| Compound | Space group | Case | Theory | Calculated minimum direct band gap [eV] |
|---|---|---|---|---|
| C7 Ge5 Ti2 | R3m | -1.2% (0001) biaxial strain | HSE | 2.188 |
| MgLa2HfO6 | R-3 | - | LDA (VWN) | 4.332 |